formula  space group  system  expt.  functional  ΔE_f [eV per atom]
La3NiInS7  P63  -  -  r2SCAN meta-GGA  -1.73
SrMn3HfN5  R3m  -  -  r2SCAN meta-GGA  -0.84
YCo3Ag3  Cmcm  -  -  r2SCAN meta-GGA  -0.08
NiAsO3  R-3  -  -  r2SCAN+U  -1.12
Ni4OsTa3Te4  P2/m  -  -  r2SCAN+rVV10  -0.34
SnMo3SiN5  P-3  -  -  r2SCAN+rVV10  -0.73
Sc2Ir2B  Cmcm  -  -  r2SCAN meta-GGA  -0.79
ZrPt3  R-3m  -  ZrPt3 (P63/mmc): formation enthalpy -552 kJ/mol (298 K)  r2SCAN meta-GGA  -1.11
SrB2TeO6  P21/c  no spin  -  r2SCAN meta-GGA  -2.34
NdCoIn2  Pmma  -  -  r2SCAN meta-GGA  -0.36
KCu2H3S2O10  C2/m  -  -  r2SCAN meta-GGA  -1.35
InTaO  P21/m  -  -  r2SCAN meta-GGA  -1.42
BaPd2Si2  C2/c  no spin  -  r2SCAN meta-GGA  -0.77
Ag5BiSeS3  Cmc21  -  -  r2SCAN+rVV10  -0.18
Ag3GaSnO5  P-1  -  -  r2SCAN+rVV10  -1.19
Rh2InSb  Pmn21  -  -  r2SCAN meta-GGA  -0.45
CaCrO3  P4/mbm  -  -  r2SCAN+U  -2.62
TiTa2AgZnSn2Ge  P4mm  -  -  r2SCAN meta-GGA  -0.02
Cu4O  C2/m  -  -  r2SCAN meta-GGA  -0.27
Fe5Ni5Si6  Amm2  -  -  r2SCAN meta-GGA  -0.36
BiSnGeO5  P1  -  -  r2SCAN+rVV10  -1.68
Tm2S3  R-3c  -  -  r2SCAN meta-GGA  -2.39
NdAlBi2  I4122  -  -  r2SCAN+rVV10  -0.57
CsRbKAuPb3Sn  Pc  -  -  r2SCAN+rVV10  -0.36